Cu2ZnSiO4 [C2/m], (010) slab, 4.2-Å-thick slab by DFT (r2SCAN) → surface formation energy 1.09 J m⁻²
MgIn2VO6 [R3] by DFT (PBEsol) → electronic DOS in a window of about ±0.4 eV centered on the Fermi energy 0.347 states/eV per atom, spin polarization near the Fermi level 97.36 %, maximum site-projected spin moment 0.819 μ_B